Compound  Space group  Method  Offset of the lowest direct gap above the band gap computed with DD-r²SCANH [eV]
monoclinic InSbSe  Pm  DD-r2SCANH with spin-orbit coupling  0.33
rhombohedral ZnInAsTe  R3m  DD-r2SCANH with spin-orbit coupling  0.00
CsGaS2-mC16  C2/c  DD-r2SCANH with spin-orbit coupling  0.01
tetragonal LiScO2  I4_1/amd  DD-r2SCANH  0.02
KSrNb2O6F  Immm  DD-r2SCANH with spin-orbit coupling  0.77
monoclinic Cu2ZnSiS4  Pc  DD-r2SCANH with spin-orbit coupling  0.00
tetragonal Ba3Lu2O5Te  P4/mmm  DD-r2SCANH with spin-orbit coupling  0.00
tetragonal BaInAlTe4  P4/nbm  DD-r2SCANH with spin-orbit coupling  0.14